Calculated properties

1. bare Si(100) slab with p(2×2) dimer buckling, O atom (bonded to C; one of 2 alike) of intact adsorbed CoCp(CO)2, θ = 0.85 nm⁻²: r²SCAN ΔSCF on r²SCAN+rVV10 geometries (remark: not checked against measurements; partly dissociated, with a bond stretched by over 18%; less sure, as electrons probably drifted into a level that the hole pulls down) core-level O 1s binding-energy shift (relative to O bonded to C in gaseous CoCp(CO)2) -0.52 eV, final-state (screening) part of the O 1s shift (relative to O bonded to C in gaseous CoCp(CO)2) -1.75 eV
2. HfZrO4 (Pc), Au on Hf's site, polar orthorhombic phase, Hf and Zr in alternate (001) planes, charge -3, atom: O with 2 Zr at 2.05 to 2.17 Å and 1 Hf at 2.07 Å, 2.4 Å from the defect: HSE06 ΔSCF on r²SCAN geometries (remark: such values missed their lab check) core-level O 1s binding-energy shift (relative to the same site in the perfect crystal) -1.19 eV, core-level O 1s binding-energy shift (relative to the mean over O's sites in the perfect crystal) -0.95 eV
3. amorphous form of InGaZnO<sub>4</sub>, O atom (of a hydroxyl; neighbours Zn at 1.94 Å (which has 4 O), Zn at 1.95 Å (4 O), In at 2.56 Å (4 O); H at 0.995 Å; 1.0 Å from the defect) at interstitial H (charge -1; as a hydroxyl; nearest metals Zn at 2.4 Å, Zn at 2.4 Å, Zn at 2.4 Å, Zn at 2.9 Å and Zn at 3.0 Å): HSE06 ΔSCF on r²SCAN geometries (remark: a learned potential made the glass; metals trap two of the electrons, and in HSE06 such forms are almost never as stable as charge +1; includes a lasting rearrangement of the glass; without the cell's charged background, about 0.2 eV higher per unit of positive charge) core-level O 1s binding-energy shift (relative to its element's mean in the defect-free film) 0.78 eV
4. dehydrated amorphous SiO<sub>2</sub> surface exposing strained silicon atoms and bearing 1.4 free OH groups per square nanometer, O atom (in CH3O3S; bonded to S, and to Si of the surface) of reacted MeSO3H (split into CH3O3S (on Si) and H (on O)), θ = 0.69 nm⁻²: PBEsol ΔSCF on r²SCAN+rVV10 geometries (remark: not checked against measurements; one small patch, and a learned potential made the glass; the surface is metastable, as it has a lower form; other products may be lower) core-level O 1s binding-energy shift (relative to O bonded to S in gaseous MeSO3H) 0.86 eV
5. sapphire (aluminum(III) oxide), (H<sub>i</sub>–Si<sub>Al</sub>) defect complex, charge 0, atom: O with 1 Si at 1.75 Å and 3 Al at 1.91 to 2.05 Å, 1.8 Å from the defect: HSE06 ΔSCF on r²SCAN geometries (remark: such values missed their lab check) core-level O 1s binding-energy shift (relative to the perfect crystal) 0.89 eV
6. amorphous 1:1:4 indium-gallium-zinc oxide, O atom (of those within 4 Å) whose 1s level changes most at an O vacancy holding one H (charge -1; with two electrons trapped on metals): r²SCAN ΔSCF (remark: not checked against measurements; a learned potential made the glass; without the cell's charged background, about 0.2 eV higher per unit of positive charge; most sites may ionize in a larger cell; some sites include a lasting rearrangement of the glass; most sites are probably less stable than at charge +1) core-level O 1s binding-energy shift (relative to its element's mean in the defect-free film, mean over 12 sites) -0.48 eV, core-level O 1s binding-energy shift (relative to its element's mean in the defect-free film, lowest of 12 sites) -1.39 eV, core-level O 1s binding-energy shift (relative to its element's mean in the defect-free film, highest of 12 sites) 0.37 eV
7. uncovered (110) face of tungsten, O atom (bonded to H and C, and to W of the surface) of intact adsorbed acetic acid, θ = 0.88 nm⁻²: r²SCAN ΔSCF on r²SCAN+rVV10 geometries (remark: not checked against measurements; at best metastable, as a reacted form is lower) core-level O 1s binding-energy shift (relative to O bonded to H and C in gaseous AcOH, after adding the adsorbate-free surface's work function) -1.88 eV, initial-state part of the O 1s shift (relative to O bonded to H and C in gaseous AcOH, after adding the adsorbate-free surface's work function) 1.45 eV, final-state (screening) part of the O 1s shift (relative to O bonded to H and C in gaseous AcOH, after adding the adsorbate-free surface's work function) -3.33 eV
8. amorphous 2:1:1 indium-gallium-zinc oxide, O atom (neighbours Ga at 1.82 Å (which has 4 O), In at 2.12 Å (6 O), Zn at 2.14 Å (5 O); 3.02 Å from the defect) at an O vacancy holding one H (charge +1; as H on metal; the missing O was bonded to 2 In and 1 Ga; nearest metals In at 2.1 Å, In at 2.1 Å, Ga at 2.8 Å, Zn at 3.7 Å and Ga at 3.9 Å): r²SCAN ΔSCF (remark: not checked against measurements; a learned potential made the glass; includes a lasting rearrangement of the glass; without the cell's charged background, about 0.2 eV higher per unit of positive charge) core-level O 1s binding-energy shift (relative to its element's mean in the defect-free film) -0.53 eV
9. pristine NiSi(010) in the Pnma setting with b as the smallest lattice parameter, O atom (in C2F3O; bonded to C, and to Si of the surface) of reacted CF3COOH (split into OH (on Si) and C2F3O (on Ni and Si)), θ = 0.89 nm⁻²: r²SCAN ΔSCF on r²SCAN+rVV10 geometries (remark: not checked against measurements; the thin slab distorts; the surface is metastable, as it has a lower form; other products may be lower) core-level O 1s binding-energy shift (relative to O bonded to C in gaseous CF3COOH, after adding the adsorbate-free surface's work function) -3.44 eV, initial-state part of the O 1s shift (relative to O bonded to C in gaseous CF3COOH, after adding the adsorbate-free surface's work function) 0.18 eV, final-state (screening) part of the O 1s shift (relative to O bonded to C in gaseous CF3COOH, after adding the adsorbate-free surface's work function) -3.62 eV
10. uncovered (110) face of molybdenum, O atom (in OH; bonded to H, and to 2 Mo of the surface) of reacted MeSO3H (split into CH3OS (on Mo), O (on Mo) and OH (on Mo)), θ = 0.89 nm⁻²: RPBE ΔSCF on r²SCAN+rVV10 geometries (remark: not checked against measurements; other products may be lower) core-level O 1s binding-energy shift (relative to O bonded to H and S in gaseous MeSO3H, after adding the adsorbate-free surface's work function) -4.33 eV
11. amorphous oxide of In and Zn in the atomic ratio 2:1, O atom (neighbours Zn at 2.02 Å (which has 4 O), In at 2.06 Å (5 O), In at 2.16 Å (4 O), In at 2.24 Å (6 O)), quenched structure 1, no defects: r²SCAN ΔSCF (remark: not checked against measurements; a learned potential made the glass) core-level O 1s binding-energy shift (relative to its element's mean in the defect-free film) 0.01 eV
12. Al2O3 on In0.5Ga0.5As(110), O atom (bonded to 3 Al at 1.75 to 1.84 Å; 4.0 Å into the amorphous Al2O3 from the interface) in a stack: r²SCAN ΔSCF on HSE06 geometries (remark: atoms' shifts narrowly missed their lab check; one small model of the interface; the alloy is an ordered stand-in) core-level O 1s binding-energy shift (relative to the mean line inside the amorphous Al2O3) 0.40 eV